compound  symmetry  functional  volume [A^3/atom]
BaCdSe2  P6_3/mmc, #194  SG4  28
LiCa2PSe  P4/mmm  PET-OMat-S (machine-learned potential)  26